{"formula": "α-Al₂O₃", "sg": "R3̄c, no. 167", "case": "nearest-neighbor C(Al)–F(O) pair, charge +1, spin 1/2, about C1 symmetry, nucleus: O with 1 C at 1.40 Å and 3 Al at 1.98 to 2.19 Å, 1.4 Å from the atom with the most spin", "xc": "hybrid DFT (HSE06)", "p-projected spin magnetization within the atom's PAW sphere [electrons]": 0.039}
{"formula": "w-AlN", "case": "nearest-neighbor Ge(Al)–Si(Al) pair, charge +1, spin 1/2, about Cs symmetry, nucleus: N with 3 Al at 1.87 to 1.91 Å and 1 Ge at 1.96 Å, 1.96 Å from the atom with the most spin", "xc": "hybrid DFT (HSE06)", "remark": "this charge is never the stable one", "p-projected spin magnetization within the atom's PAW sphere [electrons]": 0.086}
{"formula": "baddeleyite-type HfO₂", "case": "point defect Pb(Hf), charge -1, spin 1/2, about C1 symmetry, nucleus: O with 3 Hf at 2.12 to 2.21 Å and 1 Pb at 2.40 Å, 2.4 Å from the atom with the most spin", "xc": "hybrid DFT (HSE06)", "remark": "this charge is never the stable one", "p-projected spin magnetization within the atom's PAW sphere [electrons]": 0.051}